In-Zn-O in the amorphous phase (In:Zn at. ratio 2:1), In atom (bonded to 6 O; 3.56 Å from the defect) at an O vacancy holding two H (charge +2; as one H on metal and a hydroxyl; the missing O was bonded to 4 In; nearest metals In at 2.1 Å, In at 2.2 Å, In at 2.7 Å, In at 3.1 Å and In at 3.5 Å); HSE06 on r2SCAN geometries (remark: such values missed their lab check, which had only other elements; a learned potential made the glass); nuclear quadrupole interaction constant C_Q(¹¹⁵In) -67 MHz
first intermediate in the aqueous cleavage of the Si-O bond of Si(CH3)(OH)2-OSiH3 (a cluster model of a low-k organosilicate) by HF with H3O⁺, 3 further explicit waters, etchant at 1 mol/L, its parts already together, associative path; at this point: adduct; B3LYP-D4/C-PCM; d(Si–O) for the bond to the leaving group 1.656 Å; Si–F distance to the incoming group 1.707 Å; angle between the newly bound group and the leaving group at the reaction center 94 °
wurtzite-structure Al0.67Sc0.33N with 33.3% of its cation sites occupied by Ga, stress-free, Sc16Al16Ga16N48 SQS supercell, one configuration; HSE06 on r2SCAN+rVV10 geometries (remark: this method missed its lab check); calculated VBM–CBM gap (counting any defect levels) 4.34 eV
β-Ga2O3 in C2/m, No. 12, O-site As, threefold-coordinated O site with two tetrahedral Ga neighbors, +1 charge state, free-carrier scattering neglected, defect concentration 1×10²⁰ cm⁻³; HSE06 (partly with r2SCAN force constants) + T-matrix and Boltzmann transport (remark: the same calculation in r2SCAN missed its lab check on dopants that give free carriers; the defect's scattering is probably a little low); average rate of phonon scattering by defects at 1.5 THz 5.2 ns⁻¹; average rate of phonon scattering by defects at 2 THz 99 ns⁻¹; average rate of phonon scattering by defects at 3 THz 120 ns⁻¹; average rate of phonon scattering by defects at 4 THz 130 ns⁻¹; average rate of phonon scattering by defects at 6 THz 110 ns⁻¹
Ru(0001), with a quarter layer of O in hcp hollows (2×2), inhibitor layer of (dimethylamino)trimethylsilane (bound by SiMe3(NMe2) → SiC3H9* + C2H6N*), 1.76 nm² cell; rev-vdW-DF2//r2SCAN+rVV10 (remark: r2SCAN+rVV10 missed its lab check on layers' densities and losses); incremental reaction energy per molecule from 0 to 0.6 molecules per nm² -1.96 eV; incremental reaction energy per molecule from 0.6 to 1.1 molecules per nm² -1.83 eV; incremental reaction energy per molecule from 1.1 to 1.7 molecules per nm² -0.87 eV
polar o-ZrO2 with 6.25% of the cations replaced by Yb and 1.56% of the O sites left vacant as compensation, at zero stress, single quasirandom Zr30Yb2O63 supercell without domain walls, tensor axes: 1 long axis, 3 along P (P = 0 in fluorite); DFT (LDA) (remark: not checked against measurements); piezoelectric coefficient d33 -3.3 pm/V; piezoelectric coefficient d31 0.7 pm/V; piezoelectric coefficient d32 -3.3 pm/V; piezoelectric coefficient d15 -1.0 pm/V; piezoelectric coefficient d24 9.6 pm/V; substrate-clamped piezoelectric response d33,f along c -4.20 pm/V
acetic acid adsorbed on bare NiAl(110), coverage 1.08 per nm², intact; rev-vdW-DF2 (remark: at best metastable, as a reacted form is lower in r2SCAN+rVV10); shortest bond from adsorbate O to surface Al 1.95 Å
thermal ALD of IrSi on Si-terminated IrSi(011) (axes b < a < c) from Ir(C2H4)2Cp, then SiHCl3, then H2, doses: 10 Pa for 2 s then 100 Pa for 10 s then 100 Pa for 10 s, with 5 s purges; a mean-field microkinetic model on r2SCAN+rVV10//rev-vdW-DF2 (worse than guessing on published processes) (remark: this model missed its lab check; growth from the precursor alone may be false; the model has no sink for the precursor's carbon, so any that stays limits growth; no growth of IrSi, with solid C favoured; that may be false, as this functional puts deposition too far uphill); net Ir GPC at 100 °C 0.00 atoms/nm²; net Si GPC at 100 °C 0.00 atoms/nm²
monoclinic P21/c ZrO2, in-plane lattice fixed to the polar phase's (011) plane at -3% biaxial strain, most stable orientation of this phase; DFT (LDA) (remark: not checked against measurements); calculated VBM–CBM gap 3.91 eV
fifth intermediate in the aqueous cleavage of the Si-N bond of Si(NH2)3-NH2 (a cluster model of silicon nitride) by water (helped by H2PO4⁻), 3 further explicit waters, etchant at 1 mol/L, associative path; at this point: adduct; ωB97M-V/SMD//B3LYP-D4; Si-N Wiberg bond order (bond to the leaving group) 0.62; IAO net charge q(Si) of the central atom 1.71 e; intrinsic atomic orbital (IAO) charge of the departing nitrogen -0.96 e
an O vacancy with added 2 F near the interface of amorphous Al2O3 on bixbyite In2O3(001), 1.9 Å into the amorphous Al2O3 from interface 1; DFT-r2SCAN (remark: one site in one model; includes a wider rearrangement of the stack; a lower structure may be missing; not checked against measurements); binding energy (positive if bound) relative to 2 separate atoms of interstitial F 5.2 Å into the amorphous Al2O3 (Fermi level at the VBM of bixbyite In2O3) 1.03 eV; binding energy (positive if bound) relative to 2 separate atoms of interstitial F 5.2 Å into the amorphous Al2O3 (Fermi level at mid-gap of bixbyite In2O3) 1.03 eV; binding energy (positive if bound) relative to 2 separate atoms of interstitial F 5.2 Å into the amorphous Al2O3 (Fermi level at the CBM of bixbyite In2O3) 1.03 eV
interface between bcc tantalum (110) and fcc copper (111), bottom-to-top order, 10:14 surface-cell match, maximum strain 1.6%, 9° twist between close-packed rows of successive crystals; DFT-r2SCAN (remark: an idealized interface); σ_Bader(Ta, bottom) 3.9 e/nm²; net Bader charge of the upper Cu normalised to interface area -3.9 e/nm²
In on Ge's site in free-standing monolayer GeS (puckered); r2SCAN+rVV10 (remark: such values missed their lab check); (0/1+) defect level above the top of the valence band 0.28 eV; (0/1+) defect level below the bottom of the conduction band 1.70 eV; Fermi-level position of the +1/0 charge-state transition, with the vacuum level as zero -5.06 eV; (1-/0) defect level above the top of the valence band 0.96 eV; (1-/0) defect level below the bottom of the conduction band 1.02 eV; Fermi-level position of the 0/-1 charge-state transition, with the vacuum level as zero -4.38 eV
gaseous SnHBr⁺, doublet, cation of: bromohydridotin; ωB97X-D3(BJ); Sn–H interatomic distance 1.742 Å; Sn–Br interatomic distance 2.377 Å; ∠Br–Sn–H 116 °
bixbyite In2O3, O-site F neighboring a F interstitial defect, charge +1, spin 1/2, about C1 symmetry, nucleus: In with 6 O at 2.09 to 2.22 Å, 2.09 Å from the atom with the most spin; DFT-HSE06 (remark: the isotropic part lacks core polarization); smallest-magnitude principal component of the indium-115 hyperfine interaction -283 MHz; intermediate-magnitude principal value of the ¹¹⁵In hyperfine tensor -295 MHz; ¹¹⁵In HFC tensor principal value of greatest magnitude -307 MHz
melt-quenched amorphous InGaZnO4 (quench rate 3 K/ps), O atom (bonded to 1 In, 1 Ga and 2 Zn; 3.89 Å from the defect) at interstitial H (charge +1; as a hydroxyl; nearest metals In at 2.5 Å, In at 2.7 Å, In at 2.7 Å, Zn at 2.7 Å and Ga at 2.7 Å); DFT-r2SCAN (remark: such values missed their lab check; a learned potential made the glass); NQCC C_Q for ¹⁷O 3.16 MHz; ηQ 0.74